Calculated properties

According to r2SCAN + Landauer transport, the bcc W(110)/F/bcc W(110) junction with 3.5 F atoms per nm² (layers listed bottom to top, close-packed directions aligned) (remark: this method missed its lab check on sharp joins of pure metals; an idealized interface) has a resistance-area product of 0.707 fΩ m², an average electron reflection coefficient of 36.2 % and a Landauer conductance per unit cross-sectional area of 0.5114 ×10¹⁵ S/m².
At the r2SCAN+rVV10 level, a free-standing (110) film of 6 cation layers cut from α-PbO2-type (Pbcn) TiO2 (indexed on a 4.5 × 5.5 × 4.9 Å cell, bare) (remark: not checked against measurements) shows a ⟨d<sub>M</sub>–O⟩ for surface μ_2-O of 1.84 angstrom, a Bader partial charge averaged over surface oxygen atoms bridging 2 cations of -1.03 e, a ⟨d<sub>M</sub>–O⟩ for surface μ_3-O of 1.96 angstrom and a Bader partial charge averaged over surface oxygen atoms bridging 3 cations of -1.21 e.
At the rev-vdW-DF2//r2SCAN+rVV10 level, the reaction HfCl4 → HfCl3* + Cl* on model native oxide of Mo: a-MoO<sub>3</sub>, 4.1 OH nm⁻² (lateral cell area: 1.46 nm²) (remark: not checked against measurements; one patch of a glass that a learned potential made) shows a reaction energy with the products still adsorbed, referenced to the separated reactants of -0.76 eV.
According to one-shot HSE06 on r2SCAN+rVV10 orbitals and geometries, a free-standing (011) film of 8 cation layers cut from polar orthorhombic (Pca21) Hf0.5Zr0.5O2 (polar axis c, Hf and Zr in alternate planes, with 3 H2O taken up on each face and 1 × (H⁺ taken off on the positive face and H⁺ added on the negative face) per 37 Å² cell) (remark: not checked against measurements; sensitive to the arrangement of H; the k-mesh can miss a band edge) has an IE (positive polar face) of 7.22 eV, an ionisation energy I of the surface with negative bound charge of 6.39 eV, an electron affinity (EA) on the face with positive polarisation charge of 1.45 eV, an electron affinity of the negative polar surface of 0.62 eV and a computed energy band gap (counting any surface states) of 5.77 eV.